monoclinic Ti2HfCN2 (C2/m); BLYP (remark: doubtful: it includes the strain energy of another functional's geometry); enthalpy of formation: -1.43 eV per atom
AgAl (R-3m), started as R-3m; LAK (remark: doubtful: it includes the strain energy of another functional's geometry); enthalpy of formation: 0.06 eV per atom
MnNiAs2 (P-3m1); r2SCAN (remark: not the ground state; doubtful: it includes the strain energy of another functional's geometry); enthalpy of formation: -0.34 eV per atom
hexagonal WO3 (P6/mmm); r2SCAN; enthalpy of formation: -2.27 eV per atom [experimental value: WO3 (P21/c): formation enthalpy = -200 kcal/mol]
tetragonal WReS6 (P4/m); MACE-MPA-0 (machine-learned potential); enthalpy of formation: -0.05 eV per atom
trigonal Sc2GeSb2Se7 (P-3m1); vdW-DF-C09; enthalpy of formation: -0.89 eV per atom
monoclinic TaNbO5 (P2/m); PBE; enthalpy of formation: -2.73 eV per atom
monoclinic Mo4Nb2N3 (C2/m); PBEsol (remark: doubtful: it includes the strain energy of another functional's geometry); enthalpy of formation: -0.65 eV per atom
monoclinic HfTaNb4N6 (Pm); PBEsol (remark: doubtful: it relaxed to a cell whose proportions differ from the given one's by over 8%); enthalpy of formation: -1.38 eV per atom
trigonal Sc2YN3 (P-3m1); PBE (remark: doubtful: it includes the strain energy of another functional's geometry); enthalpy of formation: -1.80 eV per atom
cubic Mn2Fe2Hg9 (I-43m); PBE; enthalpy of formation: 0.26 eV per atom
K4GaTaCl12 (R-3m); PET-MAD-S 1.6 (machine-learned potential); enthalpy of formation: -1.87 eV per atom
tetragonal SnBiSbTe4 (I-4m2); PBEsol; enthalpy of formation: -0.09 eV per atom
orthorhombic ordered Sn0.5Ge0.5O (Cmc21); MACE-MPA-0 (machine-learned potential) (remark: doubtful: it includes the strain energy of another functional's geometry); enthalpy of formation: -1.21 eV per atom
monoclinic ordered Cd0.75Hg0.25S (Pm); PBE+D4; enthalpy of formation: -0.59 eV per atom
trigonal Al6PN5 (P31m); PBEsol; enthalpy of formation: -1.21 eV per atom